Computed values

compound & system & theory & remark & result \\
\hline
amorphous InGaZnO4 with 6.9 OH per nm² & band of the Ti-O stretch of OH bonded to Ga and Ti (mixed with the Ga-O stretch of O bonded to Ga and Ti; one mode per cell) at the reacting site after the step O-H* + TiCl4 → O-TiCl3* + HCl, 1.2 nm² cell & PBEsol & not checked against measurements; one small patch, and a learned potential made the glass; the product may have lower forms; rough, from few k-points & total in-plane IR intensity per cell (both components added) 150 km/mol \\
hydroxylated α-Al₂O₃(0001) slab bearing 15.3 bridging OH per square nanometer of surface & band of the O-H stretch of hydrogen-bonded OH bonded to two Al and Ti (the lower in wavenumber of 2 such; one mode per cell) at the reacting site after the step O-SiMe3* + TiCl4 → O-TiCl3* + SiMe3Cl (earlier: SiMe3(NMe2) binds at O-H and loses NMe2 as HNMe2), 1.4 nm² cell & r2SCAN+rVV10 & not checked against measurements; the product may have lower forms & IR intensity per cell with the field normal to the surface 3.7 km/mol \\
clean (110) surface of molybdenum & band of the rock of CH3 bonded to C (mixed with the torsion of CH3 bonded to C; skeletal bend at CH bonded to two C and N; the 8th highest in wavenumber of 8 such; one mode per cell) at the reacting site after the step SiH3(NiPr2) → SiH3* + NiPr2*, 1.1 nm² cell & r2SCAN+rVV10 & not checked against measurements; the product may have lower forms & IR intensity per cell with the field normal to the surface 0.0 km/mol \\
α-cristobalite SiO₂(101) slab bearing 4.9 single silanols (≡Si-OH) per square nanometer of surface & band of the skeletal bend at CH bonded to two C and Hf (the lower in wavenumber of 2 such; 4 modes per cell) at the reacting site after the step O-H* + HfCp2Cl2 → O-Hf(C5H5)2Cl* + HCl, 1.6 nm² cell & PBEsol & not checked against measurements; the product may have lower forms; rough, from few k-points & total in-plane IR intensity per cell (both components added) 29 km/mol \\
β-Si₃N₄(0001) with NH₂ and NH coverages of 6.0 and 6.0 nm⁻² & band of the rock of NH2 bonded to two Si (one mode per cell) at the reacting site before the step N-MoF5* + NH3 → N-MoF4(NH2)* + HF (earlier: MoF6 binds at N-H and loses F as HF; one surface proton had also moved), 1.5 nm² cell & PBEsol & not checked against measurements & IR intensity per cell with the field normal to the surface 4.6 km/mol \\
clean (110) surface of tungsten & band of the bend of CH bonded to two C and W (mixed with the C-C stretch of CH bonded to two C and W; the 7th highest in wavenumber of 7 such; 3 modes per cell) at the reacting site after the step aniline → NHPh* + H* (aniline dissociates at a bond to H), 1.1 nm² cell & r2SCAN+rVV10 & not checked against measurements; the product may have lower forms & IR intensity per cell with the field normal to the surface 3.2 km/mol \\
(-111) facet of monoclinic HfO₂ hydroxylated to 2.3 terminal and 2.3 bridging OH sites per nm² & band of the skeletal bend at CH bonded to two C (the 2nd highest in wavenumber of 3 such; one mode per cell) at the reacting site after the step OH* + aniline → NHPh* + H2O, 1.3 nm² cell & r2SCAN+rVV10 & not checked against measurements; the product may have lower forms & IR intensity per cell with the field normal to the surface 2.7 km/mol \\
Si(001)-2×1 with all other surface sites capped by H & band of the antisymmetric C-H stretch of CH3 bonded to Si (2 modes per cell) at the reacting site after the step SiH3CH3(g) → SiH2CH3* + H* (at the two atoms of one dimer (bare Ge and bare Ge)), 2.4 nm² cell & PBEsol & not checked against measurements; the product may have lower forms & IR intensity per cell with the field normal to the surface 1.0 km/mol \\